Computed values

Formula & System & Method & Remark & Stable charge with the Fermi level at the VBM of Si [e] & Stable charge with the Fermi level at the CBM of Si [e] \\
\hline
SiO2 on Si(110) (model 2) & Si dangling bond (backed by three Si, a centre of the Pb family) near the interface, 1.2 Å into the Si from interface 1 & TASK & one site in one model; shallow levels aren't counted & 0.00 & -1 \\